- Sc2TiSiO7(010) surface [Cm], d_slab = 4.4 Å: RPBE (remark: doubtful: it includes the strain energy of another functional's geometry) surface formation energy 1.2 J/m²